Simulation summary

Compound	Space group	Method	Result
CdI2-type magnesium diiodide	-	r2SCAN+rVV10	mean atoms-in-molecules (AIM) charge on Mg 1.68 e; mean atoms-in-molecules (AIM) charge on I -0.84 e
Ba2Ag4ZnGa3	P-4m2	r2SCAN	mean atoms-in-molecules (AIM) charge on Ba 1.27 e; mean atoms-in-molecules (AIM) charge on Ag -0.59 e; mean atoms-in-molecules (AIM) charge on Zn 0.03 e; mean atoms-in-molecules (AIM) charge on Ga -0.07 e
monoclinic Zr₂GeSi	P2₁/m, No. 11	r2SCAN	mean atoms-in-molecules (AIM) charge on Zr 1.33 e; mean atoms-in-molecules (AIM) charge on Ge -1.35 e; mean atoms-in-molecules (AIM) charge on Si -1.30 e
monoclinic Cs₂InTiI₆	C2/m, No. 12	r2SCAN+U+rVV10	mean atoms-in-molecules (AIM) charge on Cs 0.85 e; mean atoms-in-molecules (AIM) charge on In 0.68 e; mean atoms-in-molecules (AIM) charge on Ti 1.63 e; mean atoms-in-molecules (AIM) charge on I -0.67 e
orthorhombic Pd₂Pt₅Ga	Pbam, No. 55	r2SCAN	mean atoms-in-molecules (AIM) charge on Pd 0.03 e; mean atoms-in-molecules (AIM) charge on Pt -0.20 e; mean atoms-in-molecules (AIM) charge on Ga 0.91 e
tetragonal Ca₂Ga₃Al₅	P4̄m2, No. 115	r2SCAN	mean atoms-in-molecules (AIM) charge on Ca 1.38 e; mean atoms-in-molecules (AIM) charge on Ga -1.14 e; mean atoms-in-molecules (AIM) charge on Al 0.13 e
orthorhombic Mg₃SeS₂	Immm, No. 71	r2SCAN	mean atoms-in-molecules (AIM) charge on Mg 1.70 e; mean atoms-in-molecules (AIM) charge on Se -1.67 e; mean atoms-in-molecules (AIM) charge on S -1.72 e
monoclinic Cu₆ZnGa₂	C2/m, No. 12	r2SCAN	mean atoms-in-molecules (AIM) charge on Cu -0.10 e; mean atoms-in-molecules (AIM) charge on Zn 0.20 e; mean atoms-in-molecules (AIM) charge on Ga 0.20 e
triclinic Hf₃TaMn₈	P1, No. 1	r2SCAN	mean atoms-in-molecules (AIM) charge on Hf 1.22 e; mean atoms-in-molecules (AIM) charge on Ta 0.33 e; mean atoms-in-molecules (AIM) charge on Mn -0.50 e
tetragonal Ag₄SnF₁₀	I4/m, No. 87	r2SCAN	mean atoms-in-molecules (AIM) charge on Ag 1.09 e; mean atoms-in-molecules (AIM) charge on Sn 2.82 e; mean atoms-in-molecules (AIM) charge on F -0.72 e
orthorhombic Mg₁₄ZnGa	Amm2, No. 38	r2SCAN	mean atoms-in-molecules (AIM) charge on Zn -2.87 e; mean atoms-in-molecules (AIM) charge on Ga -2.74 e
rhombohedral Mg₄AuZn₃	R3̄m, No. 166	r2SCAN	mean atoms-in-molecules (AIM) charge on Mg 1.57 e; mean atoms-in-molecules (AIM) charge on Au -2.39 e; mean atoms-in-molecules (AIM) charge on Zn -1.29 e